[DFT-r2SCAN] rhombohedral InO6SbSc2 in #146: bulk elastic modulus = 138 GPa
[MACE-MPA-0 (machine-learned potential)] monoclinic C3Nb2Ru2 in #12: bulk elastic modulus = 214 GPa
[DFT-PBEsol] tetragonal Au4GeZn4 in #139: bulk elastic modulus = 124 GPa
[DFT-PBEsol] monoclinic Ba2Cd2Cu2Te5 in #12: bulk elastic modulus = 32 GPa
[DFT-PBEsol] trigonal Br6MgSbTl in #149: bulk elastic modulus = 16 GPa
[PET-OMat-S (machine-learned potential)] monoclinic ordered In0.8Al0.2Sb in #8: bulk elastic modulus = 40 GPa
[PET-OMAD-S (machine-learned potential)] NaSbSeTe in R3m: bulk elastic modulus = 31 GPa
[PET-OMat-S (machine-learned potential)] orthorhombic PS2Sc4Si in #66: bulk elastic modulus = 93 GPa
[PET-OMat-S (machine-learned potential)] In2ScPd3 in P4/mmm: bulk elastic modulus = 104 GPa
[Stillinger-Weber (force field)] Cd7HgS7Se in R3m: bulk elastic modulus = 60 GPa
[PET-MAD-S 1.6 (machine-learned potential)] Y2Ga2Ti2N in I4/mmm: bulk elastic modulus = 58 GPa
[DFT-PBEsol] L12-ordered AgCu3, on the lattice of PdCu3: bulk elastic modulus = 187 GPa
[EAM (force field)] FePd2Ni6 in C2/m: bulk elastic modulus = 151 GPa
[SevenNet-l3i5 (machine-learned potential)] Hf3IrPdIn3 in P-6: bulk elastic modulus = 114 GPa
[DFT-r2SCAN] cubic IrMo3N in #221: bulk elastic modulus = 317 GPa
[PET-OMat-S (machine-learned potential)] hexagonal AgLuPb in #186: bulk elastic modulus = 63 GPa
[DFT-r2SCAN] Ca8Rh in Fm-3m: bulk elastic modulus = 19 GPa
[PET-OMat-S (machine-learned potential)] Pd3Co4Ru in Cm: bulk elastic modulus = 135 GPa
[SevenNet-l3i5 (machine-learned potential)] InSbTe4 in P-1: bulk elastic modulus = 27 GPa
[MACE-MPA-0 (machine-learned potential)] cubic AlC2SnZr6 in #225: bulk elastic modulus = 130 GPa
[DFT-r2SCAN] monoclinic Br3Cd3Sb in #6, on the lattice of Cd3SbI3: bulk elastic modulus = 13 GPa
[DFT-r2SCAN] MgRh2CoC in P4/mmm: bulk elastic modulus = 198 GPa
[MACE-MPA-0 (machine-learned potential)] rhombohedral AlCsS2 in #166: bulk elastic modulus = 50 GPa
[DFT-PBEsol] MnCo4Al2Cd in Pmmm: bulk elastic modulus = 185 GPa